Simulation summary

When InGaSe2 (Cm, No. 8) is calculated with GLLB-SC, the calculated direct gap Eg,dir is 1.078 eV.
We ran r2SCAN meta-GGA on SiO2 (C222_1, No. 20) and found that its calculated band-gap energy is 6.34 eV. Measurements on SiO2 (amorphous, fused silica) find a band gap of 9.0 eV (298 K).
We ran PBE+D4 on Hg2TeSe (P-4m2) and found that its ΔE_mix vs. F-43m HgTe and F-43m HgSe is 9.919 meV per atom.
When a (010)-oriented WSiGe surface (Cmmm, No. 65) (film thickness 11.9 Å) is calculated with DFT (PBE) (remark: doubtful: it includes the strain energy of another functional's geometry), the surface formation energy is 1.68 J/m2.